Simulation summary

Crystal; System; Method; Remark; Result
amorphous gallium-zinc oxide (1:2 Ga:Zn); "O atom (bonded to 2 Ga and 2 Zn; to 1 Ga and 2 Zn without the defect; 2.61 Å from the defect) at interstitial H (charge -1; as H on metal; nearest metals Zn at 1.7 Å, Ga at 1.7 Å, Zn at 2.7 Å, Zn at 3.0 Å and Zn at 3.1 Å)"; HSE06 on r2SCAN geometries; "such values missed their lab check; a learned potential made the glass; usually not the lowest form at this charge"; ¹⁷O NMR quadrupolar coupling parameter C_Q 0.76 MHz
amorphous multicomponent oxide with In, Ga and Zn cations in a mole ratio of 1:3:2; "O atom (bonded to 1 In, 1 Ga and 2 Zn; 3.36 Å from the defect) at an O vacancy (charge 0; the missing O was bonded to 1 In and 2 Ga; nearest metals Ga at 1.8 Å, In at 1.8 Å, Ga at 2.8 Å, Ga at 3.3 Å and Zn at 3.3 Å)"; LAK on r2SCAN geometries; "such values missed their lab check; a learned potential made the glass"; ¹⁷O NMR quadrupolar coupling parameter C_Q -2.72 MHz
amorphous multicomponent oxide with In, Ga and Zn cations in a mole ratio of 2:3:1; "O atom (bonded to 2 In, 1 Ga and 1 Zn; 3.25 Å from the defect) at an O vacancy with one H 2.9 Å away (charge -1; as H on metal; the missing O was bonded to 2 In and 2 Ga; the metals nearest to the vacant site are Zn at 0.9 Å, In at 2.2 Å, In at 2.4 Å, Ga at 2.6 Å and Zn at 3.4 Å)"; LAK on r2SCAN geometries; "such values missed their lab check; a learned potential made the glass; metals trap two of the electrons, and in HSE06 such forms are almost never as stable as charge +1"; ¹⁷O NMR quadrupolar coupling parameter C_Q -3.19 MHz
amorphous gallium-zinc oxide (1:5 Ga:Zn); "O atom (bonded to 4 Zn; 3.25 Å from the defect) at an O vacancy holding one H (charge -1; as H on metal; the missing O was bonded to 4 Zn; nearest metals Zn at 1.9 Å, Zn at 2.0 Å, Zn at 2.1 Å, Zn at 2.2 Å and Zn at 3.4 Å)"; DFT (r2SCAN); "such values missed their lab check; a learned potential made the glass; it may ionize in a larger cell; metals trap two of the electrons, and in HSE06 such forms are almost never as stable as charge +1"; "¹⁷O NMR quadrupolar coupling parameter C_Q -1.10 MHz; ηQ 0.63"
amorphous indium-zinc oxide (5:1 In:Zn); "O atom (bonded to 4 In; 3.62 Å from the defect) at interstitial H (charge -1; as a hydroxyl; nearest metals Zn at 2.6 Å, In at 2.6 Å, In at 2.7 Å, In at 2.8 Å and In at 2.8 Å)"; HSE06 on r2SCAN geometries; "such values missed their lab check; a learned potential made the glass; it may ionize in a larger cell; metals trap two of the electrons, and in HSE06 such forms are almost never as stable as charge +1; includes a lasting rearrangement of the glass"; ¹⁷O NMR quadrupolar coupling parameter C_Q 2.17 MHz
amorphous In2O3; "O atom (bonded to 4 In; 2.77 Å from the defect) at interstitial H (charge +1; as a hydroxyl; nearest metals In at 2.5 Å, In at 2.6 Å, In at 2.6 Å, In at 3.0 Å and In at 3.4 Å)"; LAK on r2SCAN geometries; "such values missed their lab check; a learned potential made the glass"; ¹⁷O NMR quadrupolar coupling parameter C_Q 4.02 MHz
amorphous InGaZnO4 (cooled at 3 K/ps); O atom (bonded to 3 In and 1 Zn at 2.01 to 2.23 Å), defect-free, quenched sample 6; LAK on r2SCAN geometries; "such values missed their lab check; a learned potential made the glass"; ¹⁷O NMR quadrupolar coupling parameter C_Q 2.43 MHz
amorphous In-Ga oxide (In:Ga = 1:5); "O atom (bonded to 3 Ga; 3.73 Å from the defect) at an O vacancy with one H 2.2 Å away (charge -1; as H on metal; the missing O was bonded to 3 Ga; the metals nearest to the vacant site are Ga at 1.5 Å, Ga at 1.6 Å, Ga at 2.2 Å, In at 3.2 Å and Ga at 3.4 Å)"; HSE06 on r2SCAN geometries; "such values missed their lab check; a learned potential made the glass; metals trap two of the electrons, and in HSE06 such forms are almost never as stable as charge +1"; ¹⁷O NMR quadrupolar coupling parameter C_Q -4.16 MHz
amorphous Ga-Zn oxide (Ga:Zn = 2:1); "O atom (bonded to 2 Ga and 1 Zn; 3.13 Å from the defect) at interstitial H (charge +1; as a hydroxyl; nearest metals Ga at 2.3 Å, Zn at 2.6 Å, Zn at 2.6 Å, Ga at 3.1 Å and Zn at 3.1 Å)"; LAK on r2SCAN geometries; "such values missed their lab check; a learned potential made the glass"; ¹⁷O NMR quadrupolar coupling parameter C_Q 3.48 MHz
amorphous multicomponent oxide with In, Ga and Zn cations in a mole ratio of 1:2:1; "O atom (bonded to 2 In and 1 Ga; to 1 In, 1 Ga and 1 Zn without the defect; 2.54 Å from the defect) at interstitial H (charge -1; as H on metal; nearest metals Ga at 1.6 Å, In at 2.1 Å, Zn at 2.9 Å, Zn at 3.4 Å and Zn at 3.4 Å)"; DFT (r2SCAN); "such values missed their lab check; a learned potential made the glass; usually not the lowest form at this charge; includes a lasting rearrangement of the glass"; "¹⁷O NMR quadrupolar coupling parameter C_Q 5.41 MHz; ηQ 0.45"
amorphous indium-zinc oxide (1:2 In:Zn); "O atom (bonded to 4 In; 3.06 Å from the defect) at interstitial H (charge -1; as a hydroxyl; nearest metals In at 2.5 Å, In at 2.6 Å, In at 2.8 Å, In at 2.9 Å and In at 3.3 Å)"; LAK on r2SCAN geometries; "such values missed their lab check; a learned potential made the glass; metals trap two of the electrons, and in HSE06 such forms are almost never as stable as charge +1; includes a lasting rearrangement of the glass"; ¹⁷O NMR quadrupolar coupling parameter C_Q -2.30 MHz
amorphous multicomponent oxide with In, Ga and Zn cations in a mole ratio of 5:1:6; O atom (bonded to 3 In and 1 Zn at 2.04 to 2.22 Å), defect-free, quenched sample 5; LAK on r2SCAN geometries; "such values missed their lab check; a learned potential made the glass"; ¹⁷O NMR quadrupolar coupling parameter C_Q 2.27 MHz
amorphous multicomponent oxide with In, Ga and Zn cations in a mole ratio of 5:1:3; O atom (bonded to 4 In at 2.09 to 2.29 Å) (the higher in coupling of 2 such), defect-free, quenched sample 6; r2SCAN with semicore states; "such values missed their lab check; a learned potential made the glass"; ¹⁷O NMR quadrupolar coupling parameter C_Q 2.34 MHz
amorphous indium-gallium oxide (1:2 In:Ga); "O atom (bonded to 1 In and 2 Ga; 3.57 Å from the defect) at interstitial H (charge +1; as a hydroxyl; nearest metals Ga at 2.3 Å, Ga at 2.4 Å, In at 2.5 Å, Ga at 3.0 Å and In at 3.0 Å)"; LAK on r2SCAN geometries; "such values missed their lab check; a learned potential made the glass"; ¹⁷O NMR quadrupolar coupling parameter C_Q 5.48 MHz
amorphous indium-zinc oxide (1:3 In:Zn); "O atom (bonded to 1 In and 3 Zn; 2.87 Å from the defect) at an O vacancy holding one H (charge +1; as H on metal; the missing O was bonded to 4 Zn; nearest metals Zn at 1.9 Å, Zn at 2.0 Å, Zn at 2.1 Å, Zn at 2.7 Å and Zn at 3.4 Å)"; LAK on r2SCAN geometries; "such values missed their lab check; a learned potential made the glass; the sign means little, as η is near 1"; ¹⁷O NMR quadrupolar coupling parameter C_Q 2.26 MHz
amorphous Ga-Zn oxide (Ga:Zn = 1:1); "O atom (bonded to 1 Ga and 3 Zn; 3.23 Å from the defect) at an O vacancy holding one H (charge +1; as H on metal; the missing O was bonded to 1 Ga and 2 Zn; nearest metals Zn at 1.7 Å, Zn at 2.0 Å, Ga at 2.9 Å, Ga at 3.0 Å and Ga at 3.4 Å)"; HSE06 on r2SCAN geometries; "such values missed their lab check; a learned potential made the glass"; ¹⁷O NMR quadrupolar coupling parameter C_Q 2.29 MHz